r2SCAN+rVV10 gives Si2H6 adsorbed on bare rutile TiO2(110) (coverage 0.87 per nm², intact) (remark: at best metastable, as a reacted form is lower in r2SCAN+rVV10) an E_def,surf of 0.04 eV, an adsorbate distortion energy of 0.03 eV, an adsorbate-slab interaction energy, excluding deformation energies of -0.74 eV and a nonlocal correlation contribution to the adsorption energy (dispersion) of -0.31 eV.

r2SCAN+rVV10 gives SiH(NMe2)3 adsorbed on fluorinated bixbyite Y2O3(111), with 3.1 bridging F per nm² (adsorbed as the whole molecule, 0.52 per square nanometre) an E_def,surf of 1.15 eV, an adsorbate distortion energy of 3.98 eV, an adsorbate-slab interaction energy, excluding deformation energies of -6.54 eV and a nonlocal correlation contribution to the adsorption energy (dispersion) of -0.70 eV.

r2SCAN+rVV10 predicts that O2 at the mono-Cl-terminated Ge(111) surface, one Cl per topmost Ge (adsorbed as the whole molecule, 0.80 per square nanometre) has an E_def,surf of 0.00 eV, an adsorbate distortion energy of 0.00 eV, an adsorbate-slab interaction energy, excluding deformation energies of -0.09 eV, a nonlocal correlation contribution to the adsorption energy (dispersion) of -0.06 eV, a zero-point vibrational energy difference upon adsorption of 0.01 eV and a highest adsorbate harmonic frequency of 1623 1/cm.

r2SCAN+rVV10 predicts that Br2 on clean monoclinic ZrO2(-111) (adsorbed as the whole molecule, 0.75 per square nanometre) (remark: at best metastable, as a reacted form is lower in r2SCAN+rVV10) has an E_def,surf of 0.14 eV, an adsorbate distortion energy of 0.05 eV, an adsorbate-slab interaction energy, excluding deformation energies of -1.06 eV, a nonlocal correlation contribution to the adsorption energy (dispersion) of -0.30 eV, a zero-point vibrational energy difference upon adsorption of 0.02 eV and a highest adsorbate harmonic frequency of 276 1/cm.

r2SCAN+rVV10 gives HNMe2 adsorbed on GaN(0001), with H on three in four of the top Ga atoms (adsorbed as the whole molecule, 0.95 per square nanometre) (remark: the slab has an unscreened polarization field; a bond of the surface opens) an E_def,surf of 0.58 eV, an adsorbate distortion energy of 0.08 eV, an adsorbate-slab interaction energy, excluding deformation energies of -2.50 eV and a nonlocal correlation contribution to the adsorption energy (dispersion) of -0.35 eV.

r2SCAN+rVV10 gives HNMe2 adsorbed on bare tetragonal SrTiO3(001), SrO-ended (adsorbed as the whole molecule, 0.83 per square nanometre) (remark: the real surface's reconstruction is left out) an E_def,surf of 0.05 eV, an adsorbate distortion energy of 0.03 eV, an adsorbate-slab interaction energy, excluding deformation energies of -0.94 eV and a nonlocal correlation contribution to the adsorption energy (dispersion) of -0.22 eV.

r2SCAN+rVV10 gives adsorbed TaCl5 on bare Pt(111) (adsorbed as the whole molecule, 0.94 per square nanometre) an E_def,surf of 0.29 eV, an adsorbate distortion energy of 3.13 eV, an adsorbate-slab interaction energy, excluding deformation energies of -5.68 eV, a nonlocal correlation contribution to the adsorption energy (dispersion) of -0.97 eV, a zero-point vibrational energy difference upon adsorption of 0.02 eV and a highest adsorbate harmonic frequency of 359 1/cm.

r2SCAN+rVV10 gives HI on clean monoclinic HfO2(-111) (adsorbed as the whole molecule, 0.76 per square nanometre) (remark: at best metastable, as a reacted form is lower in r2SCAN+rVV10) an E_def,surf of 0.07 eV, an adsorbate distortion energy of 0.00 eV, an adsorbate-slab interaction energy, excluding deformation energies of -0.63 eV, a nonlocal correlation contribution to the adsorption energy (dispersion) of -0.22 eV, a zero-point vibrational energy difference upon adsorption of 0.04 eV and a highest adsorbate harmonic frequency of 2260 1/cm.

r2SCAN+rVV10 gives Si(OEt)4 adsorbed on bare Al(111) (adsorbed as the whole molecule, 0.91 per square nanometre) an E_def,surf of 0.12 eV, an adsorbate distortion energy of 0.28 eV, an adsorbate-slab interaction energy, excluding deformation energies of -1.28 eV and a nonlocal correlation contribution to the adsorption energy (dispersion) of -0.67 eV.

r2SCAN+rVV10 gives MgCp2 adsorbed on bare GaAs(110) (adsorbed as the whole molecule, 0.74 per square nanometre) (remark: partly dissociated, with a bond stretched by over 18%) an E_def,surf of 0.59 eV, an adsorbate distortion energy of 1.75 eV, an adsorbate-slab interaction energy, excluding deformation energies of -3.31 eV and a nonlocal correlation contribution to the adsorption energy (dispersion) of -0.52 eV.

r2SCAN+rVV10 predicts that SiHMe3 adsorbed on hydroxylated β-Ga2O3(010), with 5.8 terminal OH and 5.8 bridging OH per nm² (adsorbed as the whole molecule, 0.73 per square nanometre) has an E_def,surf of 0.10 eV, an adsorbate distortion energy of 0.03 eV, an adsorbate-slab interaction energy, excluding deformation energies of -0.75 eV and a nonlocal correlation contribution to the adsorption energy (dispersion) of -0.35 eV.

r2SCAN+rVV10 predicts that aniline adsorbed on bare TaC(100) (coverage 0.78 per nm², intact) has an E_def,surf of 0.10 eV, an adsorbate distortion energy of 0.05 eV, an adsorbate-slab interaction energy, excluding deformation energies of -1.71 eV and a nonlocal correlation contribution to the adsorption energy (dispersion) of -0.58 eV.

r2SCAN+rVV10 predicts that SF6 on NH-terminated θ-TaN(0001), a complete NH layer occupying the next N sites (adsorbed as the whole molecule, 1.12 per square nanometre) (remark: an idealized termination; at best metastable, as a reacted form is lower in r2SCAN+rVV10) has an E_def,surf of 0.00 eV, an adsorbate distortion energy of 0.00 eV, an adsorbate-slab interaction energy, excluding deformation energies of -0.26 eV and a nonlocal correlation contribution to the adsorption energy (dispersion) of -0.21 eV.

r2SCAN+rVV10 gives Mo(CO)6 adsorption on clean P6_3mc ZnO(10-10) (adsorbed as the whole molecule, 0.75 per square nanometre) an E_def,surf of 1.39 eV, an adsorbate distortion energy of 1.59 eV, an adsorbate-slab interaction energy, excluding deformation energies of -4.51 eV and a nonlocal correlation contribution to the adsorption energy (dispersion) of -0.62 eV.

r2SCAN+rVV10 gives SiH3(NiPr2) on the bare In0.5Ga0.5As(110) surface (adsorbed as the whole molecule, 0.69 per square nanometre) (remark: the alloy is an ordered stand-in) an E_def,surf of 0.04 eV, an adsorbate distortion energy of 0.06 eV, an adsorbate-slab interaction energy, excluding deformation energies of -0.92 eV and a nonlocal correlation contribution to the adsorption energy (dispersion) of -0.39 eV.